DFT results

DFT-HSE06 gives Ge incorporated on the Al sublattice paired with Hf incorporated on the Al sublattice (Ge<sub>Al</sub>–Hf<sub>Al</sub>) in alpha-alumina [R-3c] (charge +1, spin 1/2, about C3 symmetry, nucleus: O with 2 Al at 1.83 Å and 1 Hf at 2.06 Å, 2.34 Å from the atom with the most spin, mean of 3 alike) (remark: this charge is never the stable one) a net p spin on the atom (in its PAW sphere) of 0.087 electrons.

HISS + transition-state theory with a kT/h prefactor gives nitrogen vacancy near the interface of (0001)-oriented GaN with Al<sub>2</sub>SiO<sub>5</sub> (0.8 Å into the GaN from interface 2, the N face, (000-1), of GaN against Al2SiO5, total charge +1, reaction: among the atoms of the N vacancy + H2, a step that breaks Ga-H and Si-H and forms Ga-H and Si-H) (remark: one path at one site in one model; a more direct path may be much lower; not checked against measurements) a log10 of the zero-point-corrected forward rate per second (at 125 °C) of -1.3, a log10 of the zero-point-corrected forward rate per second (at 400 °C) of 4.7, a log10 of the zero-point-corrected reverse rate per second (at 125 °C) of -1.3 and a log10 of the zero-point-corrected reverse rate per second (at 400 °C) of 4.7.